## OH-covered amorphous HfO2 (6.7 nm⁻²) at a HF coverage of 1.7 nm⁻², cell area 1.20 nm²
r²SCAN+rVV10 results
remark: a rebuilt layer, which a real surface needn't reach; from a provisional projection; one patch of a glass that a learned potential made
ICOHP(F-Hf), mean for added F bonded to 1 Hf: -5.85 eV
mean F-Hf bond order (ICOBI) for added F bonded to 1 Hf: 0.65